At the r2SCAN level, IrZn (Pm-3m) shows a density of 15.81 g/cm³, an energy above competing phases of 69 meV/atom, a cohesive energy of 4.47 eV/atom and a states at Fermi level of 0.79 per eV per atom.